When a surface Al atom (bonded to 5 O, and to N of the adsorbate; 1.9 Å below the adsorbate-free surface's top heavy atom) beside intact adsorbed NH3 on am-Al2O3 with a surface OH concentration of 7.2 per nm² (coverage 0.90 per nm²) is calculated with PBEsol ΔSCF on r²SCAN+rVV10 geometries (remark: one small patch, and a learned potential made the glass; the surface is metastable, as it has a lower form), the ΔE_B(Al 2p3/2) relative to the substrate line is 0.62 eV.
We ran PBEsol ΔSCF on r²SCAN+rVV10 geometries on a surface Al atom (bonded to 6 Ni and 4 Al, and to B of the adsorbate; 0.1 Å above the adsorbate-free surface's top heavy atom) beside intact adsorbed BH3 on clean (110) surface of NiAl (coverage 1.08 per nm²) (remark: its lab check passed, but had no case like this) and found that its ΔE_B(Al 2p3/2) relative to the substrate line is 0.20 eV.